DFT results

PBEsol ΔSCF on r²SCAN+rVV10 geometries gives an O atom (bonded to Mo) of intact adsorbed MoOCl4 on amorphous HfO$_2$ with a surface OH density of 6.7 nm⁻² (θ = 0.84 nm⁻²) (remark: its lab check passed, but had no case like this; one small patch, and a learned potential made the glass; at best metastable, as a reacted form is lower; a bond of the surface opens; less sure, as electrons probably drifted into a level that the hole pulls down) an E$_B$(O 1s) (adsorbate-free surface E$_{vac}$ = 0, calibrated to one experimental line) of 536.22 eV and an O 1s core-level shift with respect to the substrate line of 1.71 eV.
r²SCAN ΔSCF on r²SCAN+rVV10 geometries predicts that a surface O atom (bonded to Si, and to Ta of the adsorbate; 0.3 Å below the adsorbate-free surface's top heavy atom) beside the adsorbed product of the step O-TaCl4* + SiH4 → O-TaHCl3* + SiH3Cl (earlier: TaCl5 binds at O-H and loses Cl as HCl) on α-cristobalite SiO$_2$(101) slab with single (Q3) silanols at a coverage of 4.9 nm⁻² (θ = 0.61 nm⁻²) (remark: its lab check passed, but had no case like this; the product may have lower forms) has an E$_B$(O 1s) (adsorbate-free surface E$_{vac}$ = 0, calibrated to one experimental line) of 537.65 eV, an O 1s core-level shift with respect to the substrate line of -0.32 eV, an initial-state component of the O 1s binding energy shift with respect to the substrate line of 0.64 eV and a final-state component of the O 1s CLS (referenced to the substrate line) of -0.96 eV.